amorphous InGaZnO4 (cooled at 270 K/ps), Zn atom (neighbours O at 1.97, 2.01, 2.06 and 2.08 Å; nearest metal Ga at 2.84 Å; 2.54 Å from the defect) at an O vacancy (charge +2; the missing O was bonded to 2 In and 2 Zn; nearest metals In at 2.4 Å, Zn at 2.4 Å, In at 2.4 Å, Zn at 2.5 Å and Zn at 3.2 Å) / LAK ΔSCF on r²SCAN geometries (remark: not checked against measurements; a learned potential made the glass; without the cell's charged background, about 0.2 eV higher per unit of positive charge) / EB(Zn 2p) − ⟨EB(Zn 2p, defect-free film)⟩ 0.86 eV
amorphous SiO2 with 4.1 OH per nm², reaction OH* + OctSH → C8H17S* + H2O (OctSH = 1-octanethiol), 2.90 nm² cell / rev-vdW-DF2//r²SCAN+rVV10 (remark: not checked against measurements; one patch of a glass that a learned potential made; the slab has a lower form) / reaction energy to the adsorbed products, relative to the separated reactants -0.62 eV / net reaction energy with reactants and products at infinite separation -0.09 eV / desorption energy of the gaseous by-product 0.54 eV